{"formula": "cubic silicon (Si)", "sg": "#227", "case": "Si-site Ag impurity at the 90-degree Shockley partial dislocation, Burgers vector 1/6⟨112⟩, line along ⟨110⟩, glide plane (111), core structure: glide set, with the double-period reconstruction, one defect per 15.4 Å of line", "xc": "DFT-r2SCAN", "d_min(Ag–X) in bulk, X = any neighboring atom, charge state 0 [Å]": 2.46, "Löwdin charge of Ag in the bulk, charge state 0 [e]": 0.69, "Hirshfeld-projected atomic moment of silver in the bulk for defect charge 0 [μ_B]": 0.48, "relaxation volume in the bulk, charge state 0 [Å^3]": 4.9}